First-principles data

When Pa2CeRb2Te6 (C2/m) is calculated with r²SCAN+rVV10, the magnetization is 0.10 T and the spin polarisation at the Fermi level is 100 %.
We ran r²SCAN+rVV10 on PuURb2Se6 (Fm-3m) and found that its magnetization is 0.15 T and its spin polarisation at the Fermi level is 97 %.